Computed values

crystal & space group & theory & calculated energy band gap [eV] \\
\hline
ordered In$_{0.25}$Ga$_{0.75}$P$_{0.5}$Sb$_{0.5}$ & Pm & PBE+D3 & 0.0 \\